First-principles data

According to DFT-HSE06, Zr2Ta2C3Si in #44 (remark: doubtful: it includes the strain energy of another functional's geometry) has a formation energy per atom of -0.48 eV atom⁻¹.
At the TPSS level, In2Al4N3P3 in #8 (remark: doubtful: it includes the strain energy of another functional's geometry) shows a formation energy per atom of -0.56 eV atom⁻¹.